Computed values

## Zr6CuSb2 in P-62m
r2SCAN results
average volume per atom: 21.6 A^3/atom

## Rb<sub>2</sub>DyYSe<sub>4</sub> in P2/m
r2SCAN+rVV10 results
average volume per atom: 30.1 A^3/atom

## Dion–Jacobson RbLaNb<sub>2</sub>O<sub>7</sub> in Imma
r2SCAN results
average volume per atom: 15.3 A^3/atom

## Ca<sub>3</sub>Ni<sub>8</sub>Pt in R-3m
r2SCAN results
average volume per atom: 14.6 A^3/atom